DFT results

HfAl [Cmcm], interstitial C next to a vacancy of Al, in a hole beside the vacant site
functional: DFT-r2SCAN
remark: not checked against measurements
formation energy relative to that of off-center C on Al's site: -0.42 eV